Crystal; System; Functional; Remark; Result
clean (0001)-oriented α-Al₂O₃ surface; C atom (bonded to 2 H, C and S) of intact adsorbed EtSH, areal coverage of 0.73 per square nanometer; r²SCAN ΔSCF on r²SCAN+rVV10 geometries; not checked against measurements; "core-level C 1s binding-energy shift (relative to C bonded to 2 H, C and S in gaseous EtSH) -0.24 eV; initial-state part of the C 1s shift (relative to C bonded to 2 H, C and S in gaseous EtSH) 0.76 eV; final-state (screening) part of the C 1s shift (relative to C bonded to 2 H, C and S in gaseous EtSH) -1.00 eV"
amorphous Si3N4 with 4.3 NH2 and 4.3 NH per nm²; "RuO4 adsorbed on a full inhibitor layer of HCOOH (bound by HCOOH + NH2* → CHO2* + NH3; 4.3 per nm²), 1.16 nm² cell"; transition-state theory on optB88-vdW//r²SCAN+rVV10; "not checked against measurements; one patch of a glass that a learned potential made; the slab has a lower form; with estimated vibrations"; "Arrhenius activation energy for molecular desorption (250 °C) 0.48 eV; log10 of the first-order rate constant for molecular desorption in s⁻¹ at 150 °C 9.6; log10 of the first-order rate constant for molecular desorption in s⁻¹ at 250 °C 10.8; log10 of the first-order rate constant for molecular desorption in s⁻¹ at 350 °C 11.5"
ferroelectric orthorhombic HfO₂; Hf-site Ti, μ_tot(q = +1) = 1 μB, μ_tot(q = 0) = 0 μB; DFT-r2SCAN; "the same atoms are lower as another defect; one charge would lose its carrier to a band; such energies were too low in their lab check"; "vertical luminescence energy for conduction-band electron capture, initial defect charge +1 3.94 eV; vertical excitation energy from the VBM to the defect level, initial charge state +1 0.99 eV"
amorphous In-Ga-Zn oxide (In:Ga:Zn = 1:1:4); "Zn atom (bonded to 4 O; 3.03 Å from the defect) (the lower in shift of 2 such) at interstitial H (charge -1; as H on metal; nearest metals Ga at 1.6 Å, Zn at 2.6 Å, Zn at 2.9 Å, Zn at 3.0 Å and Zn at 3.0 Å)"; DFT-r2SCAN; "not checked against measurements; a learned potential made the glass; usually not the lowest form at this charge; without the cell's charged background, about 0.2 eV higher per unit of positive charge; with the core hole its sign may differ"; "initial-state zinc 1s core-electron binding energy minus its mean value in the film without defects -0.06 eV; Zn 1s binding energy shift in the initial-state approximation, relative to the same atom without the defect 0.09 eV"